Calculated properties

Fe₃Ga₂ [R-3m, no. 166], tin atom occupying a gallium lattice site (SnGa), 1 in 14; PBEsol; length of lattice vector a 4.057 Å; unit-cell parameter c 12.88 Å; mean dopant–neighbour distance over the 14 closest atoms 2.735 Å; relative change in volume per atom 1.699 %
BaLaAs [Fmmm, no. 69]; WC; calculated band gap 0.0 eV